Computed values

Q: What does DFT (r2SCAN) give for the (001) Sn7NiBa24O40 surface (space group I-4, No. 82)?
A: The surface energy is 0.7 J/m^2.

Q: What does DFT (r2SCAN) give for the (110) Ti3Pr2O8I2 surface (space group Pbcn, No. 60)?
A: The surface energy is 0.2 J/m^2.

Q: What does r2SCAN+rVV10 give for the (211) face-centered cubic platinum surface?
A: The surface energy is 2.3 J/m^2.
Experiment gives Pt (Fm-3m) a mean surface energy of 2.28 J/m² (polycrystal).

Task: estimate the DFT (r2SCAN) result for the (011) Ti3Zr12AuPb16O48 surface (space group P1, No. 1).
Answer: surface energy 1.0 J/m^2

Q: What does DFT (r2SCAN) give for the (103) In3HfMg2 surface (space group P4/mmm, No. 123)?
A: The surface energy is 0.7 J/m^2.

Q: What does DFT (r2SCAN) give for the (011) Ga2SrTe4 surface (space group Cccm, No. 66)?
A: The surface energy is 0.2 J/m^2.

Q: What does DFT (r2SCAN) give for the (10-17) ReNb4 surface (space group R-3m, No. 166)?
A: The surface energy is 2.9 J/m^2.

Task: estimate the DFT (r2SCAN) result for the (001) AcLa3 surface (space group I4/mmm, No. 139).
Answer: surface energy 0.7 J/m^2

Task: estimate the DFT (r2SCAN) result for the (010) surface of Ca3Ni2Ga9 (space group Immm) (no spin).
Answer: surface energy 0.9 J/m^2

Q: What does DFT (r2SCAN) give for the (102) ZnSr surface (space group Pnma, No. 62)?
A: The surface energy is 0.5 J/m^2.

Q: What does r2SCAN+rVV10 give for the (10-11) Zn6V surface (space group R-3, No. 148)?
A: The surface energy is 1.3 J/m^2.

Q: What does DFT (r2SCAN) give for the (103) orthorhombic Zn2BaAs2 surface (remark: may be polar)?
A: The surface energy is 0.7 J/m^2.

Q: What does DFT (r2SCAN) give for the (210) Al5Ni3Hf2 surface (space group Fm-3m, No. 225) (spin-unpolarized)?
A: The surface energy is 1.6 J/m^2.

Q: What does DFT (r2SCAN) give for the (111) surface of KPd2 (space group Fd-3m)?
A: The surface energy is 0.7 J/m^2.

Task: estimate the DFT (r2SCAN) result for the (120) Ga2Mg2SrN4 surface (space group P4/m, No. 83).
Answer: surface energy 1.2 J/m^2

Q: What does r2SCAN+D4 give for the (0001) surface of Ag2HfBr6 (space group R-3)?
A: The surface energy is 0.1 J/m^2.

Task: estimate the DFT (r2SCAN) result for the (10-12) TaLaSi3 surface (space group P63/mmc, No. 194).
Answer: surface energy 1.5 J/m^2

Task: estimate the r2SCAN+rVV10 result for the (001) USbAs surface (space group P4/nmm, No. 129).
Answer: surface energy 0.9 J/m^2

Task: estimate the DFT (r2SCAN) result for the (10-10) Pt7Mg12Ca2 surface (space group P-6, No. 174).
Answer: surface energy 1.0 J/m^2

Task: estimate the r2SCAN+rVV10 result for the (332) surface of Th2Ge (space group I4/mcm).
Answer: surface energy 1.6 J/m^2

Task: estimate the DFT (r2SCAN) result for the (110) facet of iron monoaluminide (FeAl) (space group P4/mmm, No. 123).
Answer: surface energy 1.8 J/m^2

Q: What does DFT (r2SCAN) give for the (121) Hg2GeSiP4 surface (space group I-4, No. 82)?
A: The surface energy is 0.7 J/m^2.

Q: What does DFT (r2SCAN) give for the (11-1) Ir3FeCs12F28 surface (space group Immm, No. 71) (remark: perhaps lowered by a distortion)?
A: The surface energy is 0.2 J/m^2.

Task: estimate the DFT (r2SCAN) result for the (411) InCo6Sc12 surface (space group Im-3, No. 204).
Answer: surface energy 1.6 J/m^2

Q: What does r2SCAN+rVV10 give for the (011) NbHfB4 surface (space group Immm, No. 71)?
A: The surface energy is 2.7 J/m^2.

Q: What does r2SCAN+rVV10 give for the (103) BeZnO2 surface (space group I-42d, No. 122)?
A: The surface energy is 1.8 J/m^2.

Task: estimate the DFT (r2SCAN) result for the (203) Al2Mg3Ge3 surface (space group Pnma, No. 62).
Answer: surface energy 0.8 J/m^2

Task: estimate the DFT (r2SCAN) result for the (121) SnZn2S4 surface (space group I-4, No. 82).
Answer: surface energy 0.6 J/m^2

Task: estimate the DFT (r2SCAN) result for the (100) surface of B2 YIn (space group Pm-3m).
Answer: surface energy 1.2 J/m^2

Task: estimate the DFT (r2SCAN) result for the (213) ordered chalcopyrite zinc tin phosphide surface (remark: may be polar).
Answer: surface energy 1.0 J/m^2

Task: estimate the DFT (r2SCAN) result for the (211) surface of KClO4 (space group Pnma).
Answer: surface energy 0.2 J/m^2

Task: estimate the r2SCAN+rVV10 result for the (010) SnLi2Se3 surface (space group Cc, No. 9).
Answer: surface energy 0.5 J/m^2